Formula & Symmetry & System & Theory & Remark & Result & observed \\
\hline
(100) HgSe$_{2}$Zn surface & Pna2$_{1}$ & slab thickness = 7.2 Å & HSE06 & - & surface formation energy 0.20 J/m^2 & - \\
cinnabar-type HgO & - & Co dopant on a Hg site ($\mathrm{Co_{Hg}}$), 8.33% Co-doped & optPBE-vdW & doubtful: the moment doesn't fit the electron count, so bands are partly filled on this k-mesh & total spin moment m$_{s}$ of the cell 3.26 Bohr magnetons; largest atomic spin magnetic moment 2.540 Bohr magnetons & - \\
RuIr3 & R-3m & (11-20) surface, 6.7 Å film & LDA & - & average DOS within approximately ±0.2 eV of the Fermi level 1.419 states/eV per atom & - \\
BaBiLaNiO$_{6}$ & Cm & neutral O vacancy ($\mathrm{V_{O}}$) (site 3 of 4), supercell size: 30 atoms & PBEsol+U & doubtful: the cells may be in different spin or electronic states, so their differences needn't come from the stated change & total spin moment m$_{s}$ of the cell 6 Bohr magnetons & - \\
(110) Ba$_{2}$O$_{6}$SeSr surface & Fm$\bar{3}$m & slab thickness = 5.9 Å & r2SCAN & - & electron affinity (EA) 2.34 eV & - \\
Bi$_{4}$Cu$_{4}$Hf$_{2}$O$_{8}$SSe$_{3}$ & Amm2 & - & r2SCAN & - & mean interatomic distance between sulfur and its 4 nearest neighbouring atoms 2.372 Å & - \\
(001) CoGeTe surface & Pbca & slab thickness = 5.5 Å & r2SCAN+rVV10 & doubtful: the gap is so narrow that the bands may be crossed or inverted & calculated band gap 0.11 eV & bulk CoGeTe (orthorhombic, Pbca): band gap 0.6 eV (approximate) \\
AgCu2AsSe2S2 & Fmm2 & - & LAK & doubtful: it includes the strain energy of another functional's geometry & mixing energy relative to AgCu$_{2}$AsS$_{4}$ and AgCu$_{2}$AsSe$_{4}$ in the I$\bar{4}$2m structure 7.320 meV per atom & - \\
BiBrCaS$_{2}$ & C2/m & Cl dopant on a S site ($\mathrm{Cl_{S}}$) (4-fold site), substituted fraction x = 1/12 & r2SCAN+D3(BJ)-ATM & doubtful: it includes the strain energy of another functional's geometry & energy of substitution 0.15 eV & - \\
AuSb$_{4}$Te$_{7}$ & P$\bar{3}$m1 & Sn dopant on a Sb site ($\mathrm{Sn_{Sb}}$) (site 2 of 2), substituted fraction x = 1/12 & vdW-DF2 & doubtful: the cells may differ in a second way, such as a distortion that only some of them made, so their differences needn't come from the stated change & energy of substitution -0.45 eV & - \\
Cu$_{4}$GeSe$_{6}$Si & Cm & - & HSE06 & - & calculated band gap 1.28 eV & - \\
(100) BaPd$_{2}$SbSn surface & P4/nmm & slab thickness = 9.3 Å & r2SCAN+SOC & - & average DOS within approximately ±0.2 eV of the Fermi level 0.637 states/eV per atom & - \\
(100) ClKORb$_{2}$ surface & Cmcm & slab thickness = 4.1 Å & r2SCAN+D4 & - & electron affinity (EA) 0.67 eV & - \\
YbZnSn & P63mc & (10-10) surface, 11.9 Å film & r2SCAN+SOC & doubtful & work function φ 4.58 eV & - \\
(110) AlN surface & P4$_{2}$/mnm & slab thickness = 9.4 Å & r2SCAN & - & surface formation energy 2.60 J/m^2 & - \\
Rb2CdPb & Cmcm & - & LDA & doubtful: it includes the strain energy of another functional's geometry & formation energy per atom -0.17 eV/atom & - \\
AuNi$_{3}$Sb$_{4}$Sr$_{2}$ & C222 & Si dopant on a Sb site ($\mathrm{Si_{Sb}}$) (site 1 of 3), substituted fraction x = 1/12 & PBEsol & - & energy of substitution 0.07 eV & - \\
(100) NpPd$_{2}$Si$_{2}$ surface & I4/mmm & slab thickness = 4.0 Å & HSE06 & not the ground state & work function φ 4.24 eV & - \\
BC$_{4}$CuN$_{4}$ & P$\bar{4}$3m & Al dopant on a N site ($\mathrm{Al_{N}}$), substituted fraction x = 1/16 & HSE06 & - & calculated largest eigenvalue gap in the neighborhood of the Fermi level 2.522 eV; calculated HOMO-LUMO gap 2.522 eV; total spin moment m$_{s}$ of the cell 2 Bohr magnetons; largest atomic spin magnetic moment 0.767 Bohr magnetons & - \\
Ag2HgSiS4 & I-42m & In substituting for Hg, 1 in 4 & r2SCAN & - & a 5.639 Å; lattice constant c 11.38 Å; doped-site bond distance d$_{avg}$, averaged over the 4 nearest neighbours 2.626 Å; relative change in mean atomic volume 0.905 % & - \\
BiCl$_{6}$Cs$_{2}$Li & Fm$\bar{3}$m & As dopant on a Bi site ($\mathrm{As_{Bi}}$), substituted fraction x = 1/4 & r2SCAN0 & - & calculated largest eigenvalue gap in the neighborhood of the Fermi level 5.346 eV; calculated HOMO-LUMO gap 5.346 eV & - \\
elpasolite Cl$_{6}$Cs$_{2}$NaU & - & Se dopant on a Cl site ($\mathrm{Se_{Cl}}$), 16.7% Se-doped & HSE06 & doubtful & calculated largest eigenvalue gap in the neighborhood of the Fermi level 3.026 eV & - \\
(100) AuHf$_{2}$Ni$_{2}$ surface & P4/mbm & slab thickness = 6.9 Å & r2SCAN & - & work function φ 3.80 eV & - \\
SrCu4Ga4 & I4/m & - & HSE06 & doubtful: it includes the strain energy of another functional's geometry & formation energy per atom -0.21 eV/atom & - \\
Co3NiCu3 & Imm2 & - & PBEsol & - & bulk modulus B 203 GPa & - \\
(110) AuSb surface & Fm$\bar{3}$m & slab thickness = 10.0 Å & BEEF-vdW & - & calculated band gap 0.00 eV & - \\
(001) Ru$_{4}$Sn$_{6}$Y surface & I$\bar{4}$2m & slab thickness = 14.7 Å & r2SCAN+SOC & - & calculated band gap 0.00 eV & - \\
Bi$_{2}$CaPd$_{4}$ & P4$_{2}$/mnm & Sr dopant on a Ca site ($\mathrm{Sr_{Ca}}$), substituted fraction x = 1/4 & r2SCAN+SOC & doubtful: it includes the strain energy of another functional's geometry & energy of substitution -0.19 eV & - \\
Fe7Ni2 & P-3m1 & (0001) surface, 7.3 Å film & PBEsol & - & average DOS within approximately ±0.2 eV of the Fermi level 1.336 states/eV per atom; spin polarization P close to the Fermi level -51.99 %; largest atomic spin magnetic moment 2.790 Bohr magnetons & - \\
La3CoSn & Pm-3m & Ir substituting for Co, 1 in 8 & MS-PBEl & doubtful: it includes the strain energy of another functional's geometry & energy of substitution -0.57 eV & - \\
Pb2SeO4F2 & C2/c & P substituting for O (site 1 of 2), 1 in 16 & PBEsol & doubtful & calculated largest eigenvalue gap in the neighborhood of the Fermi level 1.178 eV & - \\
AuCuSn3 & P-1 & (110) surface, 7.6 Å film & HSE06 & - & work function φ 4.17 eV & - \\